Task: estimate the hybrid DFT (HSE06) result for CaPbF6 (Fm-3m).
Answer: theoretical band gap 6.0 eV

Task: estimate the hybrid DFT (HSE06) result for MoSb14O24 (P1).
Answer: theoretical band gap 4.2 eV

Task: estimate the HSE06 with spin-orbit coupling result for Ge2Sb2Se5 (P-3m1).
Answer: theoretical band gap 0.4 eV

Q: What does DFT (r2SCAN) give for Zn2In2O5 (R3m)?
A: The theoretical band gap is 1.3 eV.
Experimentally, Zn2In2O5 (phase not stated) has a band gap of 2.8 eV (n-type conducting).

Q: What does hybrid DFT (HSE06) give for Ag2GaBO4 (I-4)?
A: The theoretical band gap is 2.1 eV.

Q: What does DFT (r2SCAN) give for TiRhZn (P-3m1)?
A: The theoretical band gap is 0.0 eV.

Task: estimate the r²SCAN+rVV10 result for Pr3SbTe2 (C2/m) (remark: 4f levels left out).
Answer: theoretical band gap 0.0 eV

Task: estimate the hybrid DFT (HSE06) result for InCr4Se8 (F-43m).
Answer: theoretical band gap 0.0 eV

Task: estimate the hybrid DFT (HSE06) result for CsAgO (I4/mmm).
Answer: theoretical band gap 2.8 eV

Task: estimate the hybrid DFT (HSE06) result for BaCaZr2O6 (Imm2).
Answer: theoretical band gap 5.2 eV

Q: What does DD-r²SCANH give for K2NdAs5O15 (Cc) (remark: 4f levels left out)?
A: The theoretical band gap is 7.3 eV.

Q: What does hybrid DFT (HSE06) give for BaSrHfZrO6 (F-43m)?
A: The theoretical band gap is 5.0 eV.